Calculated properties

Crystal & Functional & Remark & Distance to the closest Rh atom at the foot of the step [Å] & AIM atomic charge at the step's foot [e] & Absolute Hirshfeld spin magnetic moment at the base of the step [Bohr magnetons] \\
\hline
individual Mo adatom at the Rh(111) B-step with triangular microfacets & PBEsol & the adatom is metastable, as it's lower once it enters or rearranges the surface & 2.43 & 0.76 & 0.00 \\